Calculated properties

compound  system  method  remark  shortest bond length W-N [Å]  longest bond length W-N [Å]  bond length W-O (to the surface) [Å]  height above the adsorbate-free surface's top heavy atom [Å]
OH-terminated amorphous Al₂O₃ (7.2 OH nm⁻²)  W atom (in C12H31N4W; bonded to 4 N, and to O of the surface) of reacted W(NtBu)2(NMe2)2 (turned into C12H31N4W (with H from the slab, on O)), surface coverage 0.45 nm⁻²  r2SCAN+rVV10  one small patch, and a learned potential made the glass; the surface is metastable, as it has a lower form; other products may be lower  1.76  2.23  2.15  1.3